When a neutral N antisite on the C site (N_C) (next to 6 Ti) in HfTi₂C₂N (No. 156) (54-site supercell, all Δμ = 0 relative to the elemental phases) is calculated with r2SCAN+rVV10+SOC (remark: doubtful: it includes the strain energy of another functional's geometry), the formation energy E_f is -1.8 eV.
When neutral interstitial La (Laᵢ) in La₂Pd₄Zn₃In (No. 115) (30-site supercell, all Δμ = 0 relative to the elemental phases) is calculated with r²SCAN (remark: doubtful: the cell's symmetry or starting geometry may have kept it from a lower structure), the formation energy E_f is 3.3 eV.
We ran GGA-PBEsol on a (101)-oriented surface of V₂MoRu₃ (No. 123) (11.1 Å thick) and found that its work function φ is 4.0 eV.
When Hf₂MoRu (No. 123) is calculated with HSEsol, the theoretical E_g is 0.0 eV.
When Sr₄Mg₃ (No. 139) is calculated with SevenNet-0 (machine-learned potential), the lowest zone-center optical phonon frequency (negative if imaginary) is 26.83 1/cm.
When YHI₂ (No. 160) is calculated with rVV10 (remark: doubtful), the electron effective mass is 0.79 m₀.
When Hf₃SiN (No. 63) is calculated with r²SCAN, the V/N is 16 Å³/atom.
When Co substituting for Ru in LaYRuPd (F-43m) (1 in 8) is calculated with r²SCAN, the N(E) within ~0.4 eV of E_F is 0.504 states/eV per atom.
When a (110)-oriented surface of HfRuFeGa (No. 216) (8.6 Å thick) is calculated with HSE (remark: doubtful: the cells may be in different spin or electronic states, so their differences needn't come from the stated change), the net magnetization is 0.5 Bohr magnetons per atom.
When a (112̄0)-oriented surface of Sc₃S₂ (No. 166) (7.1 Å thick) is calculated with optB86b-vdW, the N(E) within ~0.2 eV of E_F is 0.974 states/eV per atom.
When a Be-for-Co substitution (Be_Co) in delafossite PdCoO₂ (substitution level 1/7) is calculated with r2SCAN+rVV10, the N(E) within ~0.4 eV of E_F is 0.232 states/eV per atom.
We ran MACE-MPA-0 (machine-learned potential) on InGa3N2Sb2 (Cm) and found that its Hill shear modulus is 18.07 GPa, its Hill Young's modulus E_H is 49.19 GPa, its ν_H is 0.361, its isotropic aggregate V_P is 3.696 km s⁻¹, its transverse acoustic velocity v_T in polycrystalline form is 1.724 km s⁻¹ and its Debye temperature from elastic constants is 211.7 K.
We ran GGA-PBEsol on a (101)-oriented surface of ordered Hf₀.₅Ti₁.₅Mn (No. 123) (11.4 Å thick) and found that its average nearest-neighbor distance ⟨d_NN⟩ is 2.518 Å, its vertical distance between the film's topmost and bottommost nuclei is 10.30 Å and its minimum distance between any two atoms is 2.345 Å.
We ran HSE06+D3(BJ) on a neutral Ga vacancy defect (Vac_Ga) (next to 1 In and 3 Te) in InGa₂TeSe₂ (No. 156) (48-site supercell, all Δμ = 0 relative to the elemental phases) (remark: doubtful: it includes the strain energy of another functional's geometry) and found that its formation energy E_f is 2.7 eV.
When Ta₉MoNb₂C₆ (No. 156) (dopant pair: middle) is calculated with HISS (remark: doubtful: it includes the strain energy of another functional's geometry), the pair interaction energy E_int (negative values indicate attraction) is -0.154 eV.
We ran HSE on an As-for-In substitution (As_In) in chalcopyrite copper indium sulfide (No. 122) (substitution level 1/8) and found that its theoretical largest spacing between adjacent energy levels near the Fermi level is 1.146 eV and its theoretical energy gap between occupied and unoccupied states is 1.146 eV. In the lab, undoped CuInS2 (tetragonal, I-42d) shows a band gap of 1.5 eV (direct).